* low-density non-crystalline InGaZnO4 (mass density 5.53 g/cm³), In atom (bonded to 5 O; 2.74 Å from the defect) at an O vacancy holding two H (charge +2; as one H on metal and a hydroxyl; the missing O was bonded to 2 In and 1 Zn; nearest metals In at 2.1 Å, In at 2.1 Å, Zn at 2.6 Å, Zn at 3.6 Å and Zn at 3.6 Å): r2SCAN (remark: such values missed their lab check, which had only other elements; a learned potential made the glass; the sign means little, as η is near 1) quadrupole coupling constant C_Q of ¹¹⁵In 140 MHz, η (EFG) 0.91
* amorphous In-Ga-Zn-O (In:Ga:Zn = 1:3:2), In atom (with a share of the trapped electrons; neighbours O at 2.10, 2.10, 2.16, 2.43 and 2.59 Å; nearest metal Ga at 2.60 Å; 2.71 Å from the defect) at interstitial H (charge -1; as a hydroxyl; nearest metals Zn at 2.4 Å, In at 2.7 Å, Ga at 2.7 Å, Zn at 2.7 Å and In at 2.8 Å): LAK on r²SCAN geometries (remark: such values missed their lab check, which had only other elements; a learned potential made the glass; metals trap two of the electrons, and in HSE06 such forms are almost never as stable as charge +1; includes a lasting rearrangement of the glass) quadrupole coupling constant C_Q of ¹¹⁵In -328 MHz, η (EFG) 0.54